Calculated properties

compound, system, functional, association energy (energy released on pairing) for (Al_Hf–Ca_Hf)^{3-} from Al_Hf^{-} + Ca_Hf^{2-} [eV]
baddeleyite-type HfO2, Ca-Al pair (Ca_Hf–Al_Hf), DFT-r2SCAN, -0.04